Computed values

Ba6Ni5O15 (space group R32, #155), selenium on the nickel site (Se_Ni) (site 2 of 3), 1 in 5
functional: PBEsol+SOC
net spin moment of the cell: 3.993 μB
largest spin moment on one atom: 1.435 μB
largest orbital moment on one atom, in size: 0.114 μB

Li2CoSnS4 (space group Pc), neutral Sn vacancy, 32-atom cell
functional: HSE06
calculated widest gap near the Fermi level: 1.223 eV
calculated gap between filled and empty levels: 1.223 eV
net spin moment of the cell: 16 μB
largest spin moment on one atom: 2.701 μB
measured: undoped Li2CoSnS4 (monoclinic, Pc): band gap = 2.42 eV

Ti4N5 (space group I4/m, #87)
functional: optB88-vdW
remark: doubtful: it includes the strain energy of another functional's geometry
formation energy: -1.96 eV per atom

Ge3SiC (space group Cm), (010) surface, 5.5 Å film
functional: HSE06
calculated smallest direct gap: 0.656 eV

Au6AgSn (space group P-6m2), neutral H interstitial, 24-atom cell, from the pure elements
functional: SOGGA11
remark: doubtful: it includes the strain energy of another functional's geometry
formation energy: 1.05 eV

In5Al2As7 (space group I-4m2, #119), mercury on the indium site (Hg_In) (site 1 of 3), 1 in 10
functional: r²SCAN
substitution energy: 1.50 eV

CdZn3S2Te2 (space group P3m1, #156), arsenic on the tellurium site (As_Te) (site 1 of 2), 1 in 8
functional: HSE06
calculated widest gap near the Fermi level: 1.062 eV
calculated gap between filled and empty levels: 0.000 eV

Sr2NiO3Cl (space group P4/nmm, #129), (100) facet, 3.8 Å film
functional: HISS
net magnetic moment: 0.14 μB per atom

tetragonal SrRuO3 (space group I4/mcm, #140), zirconium on the strontium site (Zr_Sr), 1 in 8
functional: r²SCAN
density of states within about 0.4 eV of the Fermi level: 0.350 states/eV per atom
spin polarisation near the Fermi level: -91.06 %
net spin moment of the cell: 14 μB
largest spin moment on one atom: 1.102 μB

NiGe2 (space group Fm-3m, #225), neutral carbon in an interstitial position (C_i), 24-atom cell, Ni-rich
functional: LAK
remark: doubtful: it includes the strain energy of another functional's geometry
formation energy: 4.72 eV

Cd5B3O9Cl (space group Cm, #8)
functional: r²SCAN
calculated widest gap near the Fermi level: 2.434 eV
calculated gap between filled and empty levels: 2.434 eV

ScFeRuCP (space group Cmc21, #36)
functional: vdW-DF2
calculated band gap: 0.00 eV

ZrCrB (space group P4/nmm, #129)
functional: LDA
remark: without LO-TO splitting
highest zone-center phonon frequency: 561 cm⁻¹

CuMoO4 (space group Cmcm, #63), (110) facet, 14.4 Å film
functional: HSE06
ionization potential: 6.21 eV

Ca2AuCuP2 (space group P-6m2, #187), neutral gold on the calcium site (Au_Ca), 24-atom cell, from the pure elements
functional: PET-OMAD-S (machine-learned potential)
formation energy: 3.47 eV

Sr7Ca3 (space group C2/m, #12), scandium on the strontium site (Sc_Sr) (site 3 of 4), 2.86% Sc
functional: r2SCAN+SOC
density of states within about 0.4 eV of the Fermi level: 1.230 states/eV per atom